Computed values

At the PBEsol+DMFT level, RuPd (R-3m) shows a largest persistent d-electron local moment in the paramagnet of 0.289 μ_B, a largest unscreened (instantaneous) d-shell local moment of 1.633 μ_B and an effective mass enhancement of 1.282.